wurtzite ZnO [P63mc], vacancy on O's site, neutral | HSE06 (remark: a lower structure may have been missed; this charge state may not be the stable one) | shortest vacancy–Zn distance: 1.79 Å | distance of the 2nd to 4th closest Zn atoms from the vacancy site: 1.82 Å